- Ir (space group Fm-3m), randomly placed Ta atoms on Ir sites, 5.8 per 100 lattice sites: r2SCAN on PBEsol geometries rough proportion of the projected density of states (PDOS) at the Fermi energy due to iridium 97 %, rough proportion of the projected density of states (PDOS) at the Fermi energy due to tantalum 3 %
- Ta (space group Im-3m, #229), random substitution of tantalum by ruthenium, concentration of 12.0 per 100 host sites: r2SCAN on PBEsol geometries rough proportion of the projected density of states (PDOS) at the Fermi energy due to tantalum 93 %, rough proportion of the projected density of states (PDOS) at the Fermi energy due to ruthenium 7 %
- Mo (space group Im-3m, #229), random substitution of molybdenum by zirconium, concentration of 12.0 per 100 host sites: r2SCAN on PBEsol geometries rough proportion of the projected density of states (PDOS) at the Fermi energy due to molybdenum 92 %, rough proportion of the projected density of states (PDOS) at the Fermi energy due to zirconium 8 %
- Al3Sc (space group Pm-3m), randomly placed Rh atoms on Al sites, 2.9 per 100 lattice sites, or 4% of the Al sites: r2SCAN on PBEsol geometries rough proportion of the projected density of states (PDOS) at the Fermi energy due to scandium 64 %, rough proportion of the projected density of states (PDOS) at the Fermi energy due to aluminum 25 %, rough proportion of the projected density of states (PDOS) at the Fermi energy due to rhodium 12 %